Simulation summary

When a neutral Cs vacancy in Cs2MgPb in Cmcm (32-atom cell) is calculated with r²SCAN+rVV10, the theoretical widest DOS gap near the Fermi level EF is 0.274 eV and the theoretical highest occupied to lowest unoccupied eigenvalue gap is 0.000 eV.
We ran r2SCAN on the neutral strontium vacancy (site 1 of 2) in monoclinic NaSr2LaS4 in P2/m (32-atom supercell) and found that its average outward movement of the atoms coordinating the defect site is 0.151 Å and its displacement d_max of the most displaced host atom is 0.168 Å.
We ran r2SCAN on nickel-site antimony in cubic V3Ni in Pm-3n (substituted fraction x = 1/8) and found that its substitution energy E_sub is 0.46 eV.
When the (10-10) surface of Hf2V3Fe in P63/mmc (13.3 Å film) is calculated with HSEsol, the workfunction is 3.49 eV.
We ran r2SCAN on the (100) face of orthorhombic La5AuSn2 in Pbam (slab thickness = 12.1 Å) and found that its workfunction is 2.38 eV.
When the (100) face of tetragonal Pd4Au3Al in I4/mmm (slab thickness = 10.2 Å) is calculated with HSE06, the theoretical band gap is 0.00 eV.
We ran OFR2 on ZrRhAl5 in P4/mmm and found that its electronic density of states near the Fermi level (within about 0.4 eV) is 0.311 states/eV per atom.
When the neutral osmium vacancy in trigonal HfOsP in P31m (27-atom supercell, elemental reference states) is calculated with MS-B86bl (remark: doubtful: it includes the strain energy of another functional's geometry), the E_form is 0.83 eV.
When selenium-site chlorine in rhombohedral TiSn3S6Se2 in R-3m (substituted fraction x = 1/4) is calculated with r2SCAN, the cell parameter a is 7.524 Å, the unit-cell parameter c is 17.50 Å, the average distance from the dopant site to its 3 nearest neighbors is 2.775 Å and the change in average atomic volume is 0.064 %.
When a (10-10) film of KCoCl3 (thickness ≈ 12 Å, indices referred to the ordered cell, Rb substituted for the outermost K) is calculated with HSE06 (remark: doubtful), the theoretical band gap is 3.73 eV.
We ran HSEsol on the (10-10) face of hexagonal Y3PtIn5 in P-62m (slab thickness = 12.8 Å) and found that its electronic density of states near the Fermi level (within about 0.2 eV) is 0.394 states/eV per atom.
When hexagonal Ti4ZnN3 in P6_3/mmc is calculated with r²SCAN+SOC, the electronic density of states near the Fermi level (within about 0.4 eV) is 0.450 states/eV per atom.